When a Si atom (in SiH3; bonded to 3 H, and to Co of the surface) of reacted Si2H6 (split into SiH3 (on Co) and SiH3 (on Co and Si)) on bare CoSi2(111), ending in a Si-Co-Si trilayer (coverage 0.91 per nm²) is calculated with r2SCAN+rVV10 (remark: other products may be lower), the smallest bond length d(Si–H) is 1.50 Å, the max. Si-H bond distance is 1.51 Å, the Si–Co bond length to the surface is 2.35 Å and the height relative to the topmost heavy atom of the surface before adsorption is 1.8 Å.
We ran r2SCAN+rVV10 on a Si atom (in H8NSi3; bonded to 3 H and N; one of 2 alike) of reacted trisilylamine (split into H8NSi3 (on Al and O) and H (on Al)) on bare, unpassivated (0001) surface of the α polymorph of Al₂O₃ (coverage 0.73 × 10¹⁴ cm⁻²) (remark: other products may be lower) and found that its smallest bond length d(Si–H) is 1.47 Å, its max. Si-H bond distance is 1.48 Å, its length of the Si–N bond is 1.77 Å and its height relative to the topmost heavy atom of the surface before adsorption is 2.9 Å.